Calculated properties

Q: What does DFT-PBE give for wurtzite CdO?
A: The lowest optical phonon at the zone centre (negative if imaginary) is 58.78 cm⁻¹.

Task: estimate the DFT-PBEsol result for tetragonal ordered InP0.5As0.5 [P-4m2].
Answer: volume 26.8 Å³/atom

Task: estimate the DFT-PBE result for SrPbTi2O6 [Pmm2] (+3.6% uniaxial strain along [010], other dimensions held) (remark: doubtful).
Answer: electron effective mass 1.00 m_e

Q: What does SevenNet-0 (machine-learned potential) give for rhombohedral ordered In0.5GaAl0.5O3 [R3]?
A: The shear modulus (Hill average) is 75.87 GPa, the Young's modulus (Hill average) is 200.2 GPa, the elastic constant C11 is 324.2 GPa, the elastic constant C12 is 156.6 GPa, the elastic constant C13 is 110.0 GPa and the elastic constant C33 is 275.2 GPa.

Task: estimate the PBE+U result for orthorhombic CaCrBO4 [Ccc2].
Answer: volume 13.9 Å³/atom

Task: estimate the MACE-MPA-0 (machine-learned potential) result for zinc-blende BP (+2.4% biaxial strain in the (110) plane, other dimensions held).
Answer: energy relative to the unstrained cell 15.12 meV/atom and mean in-plane stress, positive in tension 8.318 GPa

Task: estimate the DFT (LDA) result for BaCaTi2O6 [P4/mmm].
Answer: volume 11.7 Å³/atom

Q: What does PET-OMat-S (machine-learned potential) give for monoclinic ordered NiPdGe0.5Si1.5 [Pm] (remark: without LO-TO splitting)?
A: The highest zone-center phonon is 370 cm-1.